Calculated properties

Calculations on the aqueous cleavage of the Si-O bond of Si(OH)3-OB(OH)3⁻ (a cluster model of borosilicate glass) by HF with HCl (3 further explicit waters, etchant at 1 mol/L, its parts already together, associative path) with PBE0-D3(BJ)/SMD//B3LYP-D4 (remark: this method missed its lab check) yield a complexation free energy at 25 °C (reactant complex minus separated reactants) of -33.8 kJ mol⁻¹, a G_rel of the 1st TS (forming Si–F bond, 25 °C, zero at separated reactants) of 17.0 kJ mol⁻¹, a relative free energy ΔG of the adduct IM1 at 25 °C (separated reactants taken as zero) of -3.6 kJ mol⁻¹, a Gibbs free energy of the second intermediate (adduct) relative to the separated reactants at 25 °C of -13.5 kJ mol⁻¹, a free energy of the H-transfer transition state TS3 relative to the isolated reactants at 25 °C of 8.7 kJ mol⁻¹ and a G_rel of the 3rd intermediate (adduct, T = 25 °C, zero at isolated reactants) of -4.2 kJ mol⁻¹.